DFT results

PBEsol run on cubic SrTiO3 [Pm-3m], +2.4% biaxial strain in the (110) plane finished: strain energy = 14.63 meV atom⁻¹, average in-plane normal stress (+ tensile, − compressive) = 8.218 GPa
LDA run on VBrCl [Cm], at 1 GPa finished: magnetization M = 0.00 μ_B/atom
PBE run on GeSi3O8 [C2/m], -1% biaxial strain in the (100) plane finished: electron effective mass m* = 0.46 m_e
PBE run on CuInO2 [P4mm] finished: mean density of states in a window of roughly ±0.2 eV centred on EF = 0.295 states/eV per atom, average band velocity magnitude at EF = 5.677 10⁵ m/s
PBEsol run on CdSnPbCl6 [P312] finished: lattice parameter along the a axis = 6.970 Å, c lattice constant = 5.970 Å, D_calc = 4.304 g/cm3, mean nearest-neighbour distance = 2.685 Å
PBEsol run on Cu6AlGa [Pmm2], on the lattice of Cu6AlSn finished: mean density of states in a window of roughly ±0.2 eV centred on EF = 0.337 states/eV per atom
r2SCAN run on Hf6C5 [C2/m] finished: mean density of states in a window of roughly ±0.4 eV centred on EF = 0.211 states/eV per atom
PET-OMat-S (machine-learned potential) run on MoRu2Al [Fm-3m] finished: formation energy from the elements = -0.31 eV atom⁻¹
PBE run on MnCoNi6 [P4/mmm], -3% uniaxial strain along [001] finished: mean density of states in a window of roughly ±0.2 eV centred on EF = 1.181 states/eV per atom, spin polarisation near the Fermi level = -66.52 %, maximum local spin moment = 3.365 μ_B, strain energy = 4.685 meV atom⁻¹, tension-positive uniaxial stress = -4.495 GPa
PBEsol run on MgZn2CdO4 [Pm] finished: formation energy from the elements = -1.66 eV atom⁻¹
PBE run on Pb4SSeTe2 [Pm], at 0.5 GPa finished: theoretical Eg (direct) = 0.898 eV
MACE-MPA-0 (machine-learned potential) run on SnSi5C6 [P3m1], +4.5% uniaxial strain along [0001] finished: strain energy = 28.13 meV atom⁻¹, tension-positive uniaxial stress = 16.86 GPa